DFT results

Ru(CO)3⁻ + NH3⁺ ion-pair channel of gas-phase Ru(CO)3(NH3) under electron impact by PBE0-D3(BJ)//ωB97X-D3(BJ) (remark: not checked against measurements) -> thermodynamic threshold energy at 0 K 9.66 eV
dissociative electron attachment to gas-phase Mo(C2H4)(CO) producing Mo(CO)⁻ and C2H4 by B2GP-PLYP-D3(BJ)//ωB97X-D3(BJ) (remark: not checked against measurements; a ground state's spin is unsure) -> thermodynamic threshold energy at 0 K 0.90 eV